Crystal & Case & Theory & Remark & ¹⁷O C_Q [MHz] & Quadrupole asymmetry parameter η \\
\hline
amorphous 5:1:3 indium-gallium-zinc oxide & O atom (bonded to 3 In; 1.74 Å from the defect) at interstitial H (charge +1; as a hydroxyl; nearest metals Zn at 2.4 Å, In at 2.5 Å, In at 2.8 Å, In at 3.0 Å and In at 3.1 Å) & r²SCAN & such values missed their lab check; a learned potential made the glass & -3.39 & 0.69 \\